According to PBE+U, monoclinic EuHf3Mn4Ge4 in Pm has a largest spin moment on one atom of 6.670 μB.